Calculated properties

Formula  Method  Remark  Longitudinal wave velocity of the polycrystalline aggregate [km/s]  v_t (polycrystal) [km/s]  Debye temperature (elastic) [K]
rock-salt CrN  PET-OMat-S (machine-learned potential)  not the ground state  7.828  4.672  745.9
pyrite-type HInO2  PET-OMat-S+D3(BJ) (machine-learned potential)  -  6.172  3.177  497.9